CaZn2Al2 intermetallic in I4/mmm, (100) slab, film thickness 8.2 Å by PBEsol (remark: doubtful) → vacuum work function 3.95 eV
VMoFe2 in P4/mmm, (110) surface, 7.7 Å film by SCAN+rVV10 → vacuum work function 4.81 eV
HfPdNi intermetallic in I4mm, (110) slab, film thickness 9.3 Å by HSE06 → vacuum work function 4.11 eV
Sc6Au5Ag intermetallic, (010)-oriented film, roughly 7 Å in thickness, a {110} face of the cubic parent, outermost gold substituted with palladium by mBEEF → vacuum work function 3.50 eV
zirconium sulfide (ZrS3), Cl_{S} (3-fold site) in a sheet, 4.17% Cl substitution by vdW-DF2 (remark: doubtful) → vacuum work function 6.03 eV
CaCuAl in Pnma, (100) surface, 7.0 Å film by PBEsol → vacuum work function 3.80 eV
niobium aluminum carbide (NbAlC) in P4/nmm, (110) slab, film thickness 4.4 Å by HLE17 → vacuum work function 4.32 eV
platinum tin niobium sulfide (PtSnNb2S8) in Pm, atomically thin sheet, 1-layer-thick film by HSEsol → vacuum work function 6.04 eV
Ti2Mo6Al intermetallic in C2/m, (001) slab, film thickness 9.6 Å by PBEsol → vacuum work function 3.68 eV
lanthanum arsenide (LaAs2) in P21/c, (001) slab, film thickness 5.1 Å by LDA (remark: doubtful) → vacuum work function 3.52 eV
Nb10Mo in C2/m, (001) surface, 18.5 Å film by r²SCAN → vacuum work function 3.78 eV
Sr2Pd2Ag intermetallic in P4/mbm, (100) slab, film thickness 7.4 Å by LDA → vacuum work function 2.79 eV
CsCrSe2 in R-3m, (11-20) surface, 5.8 Å film by PBEsol (remark: doubtful) → vacuum work function 2.94 eV
YPtNi intermetallic in P-62m, (10-10) slab, film thickness 17.6 Å by TM → vacuum work function 3.43 eV
ThPtAl in P-62m, (10-10) surface, 6.2 Å film by TASK → vacuum work function 2.11 eV
AgCu2 intermetallic in P3112, (0001) slab, film thickness 13.0 Å by r2SCAN+SOC (remark: doubtful) → vacuum work function 4.65 eV